DFT results

* BaAgAsSe3 (C2/m): r²SCAN+rVV10 gap slope with pressure -94.2 meV/GPa, computed gap slope with log volume 3.28 eV, computed least direct gap slope with log volume 3.20 eV, hydrostatic bulk modulus 34.8 GPa
* BaMgPd (Cmcm, #63): r²SCAN+rVV10 unscreened plasma energy of free electrons 3.33 eV, least unscreened plasma energy over polarisations 2.67 eV, lowest plasmon 7.41 eV, plasmonic quality −ε1/ε2 at 633 nm 0.61, sunlight absorbed by an opaque piece 40 %, daylight through a 10 nm film 40 %
* K8(H6TeO6)(P8O24)·2H2O (P-1, #2): HSE06 computed least direct gap 6.04 eV, computed band gap with spin-orbit coupling 6.02 eV, computed least direct gap with spin-orbit coupling 6.05 eV
* TiPtZn2 (P21/m, #11): r2SCAN plasma frequency 3.59 eV, rms Fermi velocity 4.33 ×10⁵ m/s, resistivity times mean free path 18.2 ×10⁻¹⁶ Ω m², lowest plasma frequency 3.00 eV, highest plasma frequency 4.12 eV, resistivity times mean free path along best axis 15.1 ×10⁻¹⁶ Ω m²